{"compound": "tetragonal ordered ZnSn0.5Si0.5P2", "space_group": "I-4", "method": "r²SCAN", "ρ [g/cm3]": 4.03, "energy above the lowest-energy combination of other phases [meV/atom]": 9, "E_coh [eV atom⁻¹]": 3.38}
{"compound": "monoclinic TaTeSe", "space_group": "C2/m", "method": "r2SCAN+D4", "ρ [g/cm3]": 8.69, "energy above the lowest-energy combination of other phases [meV/atom]": 31, "D(EF) [per eV per atom]": 0.48}
{"compound": "tetragonal SrY2Sc2Si2S", "space_group": "P4/mmm", "method": "r²SCAN", "ρ [g/cm3]": 3.80, "energy above the lowest-energy combination of other phases [meV/atom]": 60, "E_coh [eV atom⁻¹]": 4.91, "D(EF) [per eV per atom]": 0.85}
{"compound": "tetragonal MnU4N8", "space_group": "I4/mmm", "method": "r²SCAN", "ρ [g/cm3]": 11.78, "energy above the lowest-energy combination of other phases [meV/atom]": 27, "E_coh [eV atom⁻¹]": 6.34}
{"compound": "Ba3In4O9", "space_group": "R32", "method": "r²SCAN", "ρ [g/cm3]": 6.83, "energy above the lowest-energy combination of other phases [meV/atom]": 18, "E_coh [eV atom⁻¹]": 4.82}
{"compound": "Al16P8I13Br11", "space_group": "P1", "method": "r²SCAN", "ρ [g/cm3]": 3.58, "energy above the lowest-energy combination of other phases [meV/atom]": 41, "E_coh [eV atom⁻¹]": 3.28}
{"compound": "orthorhombic Sr3Zn2Sn2", "space_group": "Immm", "method": "r²SCAN", "ρ [g/cm3]": 4.83, "energy above the lowest-energy combination of other phases [meV/atom]": 15, "E_coh [eV atom⁻¹]": 2.72, "D(EF) [per eV per atom]": 0.38}
{"compound": "trigonal ScGeO3", "space_group": "P-31m", "method": "r²SCAN", "ρ [g/cm3]": 3.93, "energy above the lowest-energy combination of other phases [meV/atom]": 90, "E_coh [eV atom⁻¹]": 5.97}
{"compound": "triclinic V2W8Mo2O35", "space_group": "P-1", "method": "r2SCAN+rVV10", "ρ [g/cm3]": 6.17, "energy above the lowest-energy combination of other phases [meV/atom]": 28, "E_coh [eV atom⁻¹]": 6.31}
{"compound": "Ta36AgSi17C18", "space_group": "P-6m2", "method": "r²SCAN", "ρ [g/cm3]": 12.25, "E_coh [eV atom⁻¹]": 7.57, "D(EF) [per eV per atom]": 0.293}
{"compound": "rhombohedral Ga7Ge9Te8", "space_group": "R3m", "method": "optB86b-vdW", "ρ [g/cm3]": 5.30, "energy above the lowest-energy combination of other phases [meV/atom]": 30, "D(EF) [per eV per atom]": 0.13}
{"compound": "triclinic Sr8CrNb15O48", "space_group": "P1", "method": "r²SCAN", "ρ [g/cm3]": 5.10, "energy above the lowest-energy combination of other phases [meV/atom]": 19, "E_coh [eV atom⁻¹]": 6.55}